DFT results

MACE-MPA-0 (machine-learned potential) gives BaLuO6I (P312) (+1% biaxial strain in the (0001) plane) a lowest zone-centre optic mode frequency (negative when imaginary) of 77.86 cm-1. PBEsol predicts that tetragonal FeRh₃Al₂ (P4/mmm) (ε_[100] = -1.5%, uniaxial) has a lowest zone-centre optic mode frequency (negative when imaginary) of 120.0 cm-1.